DFT results

Within RPBE at r2SCAN's lattice, the (V_O + F_O) complex in α-quartz SiO2 (P3221, no. 154) (charge 0, C1 symmetry, local vibrational mode: the only one, mainly a stretch of Si-F, in a phonon gap) (remark: its lab check passed, but had no case like this; may lie within the host's longitudinal optical band) is found to have a harmonic frequency of 882 cm^-1.
The band of the umbrella of CH3 bonded to Si (2 modes per cell) at the reacting site after the step N-H* + SiMe3(NMe2) → N-SiMe2(NMe2)* + CH4 on (0001) surface of β-Si3N4 bearing 6.0 NH2 and 6.0 NH per square nanometer (cell area 1.5 nm²) was studied in r2SCAN+rVV10 (remark: such values missed their lab check in r2SCAN+rVV10; the product may have lower forms), where its harmonic vibrational frequency (intensity-weighted average) equals 1261 cm^-1 and its vibrational wavenumber in the harmonic approximation with hydrogen exchanged for deuterium equals 1000 cm^-1.
Within rev-vdW-DF2, the band of the twist of GeH2 bonded to two Si (mixed with the wag of GeH2 bonded to two Si; one mode per cell) at the reacting site before the step H* + H* → H2(g) (with one atom from each of two neighbouring top atoms that aren't dimerised (SiH-H and GeH-H); each site atom also has an outer H) on hydrogen-covered 2×1 silicon (001) surface (cell area 2.4 nm²) is found to have a harmonic vibrational frequency of 549 cm^-1.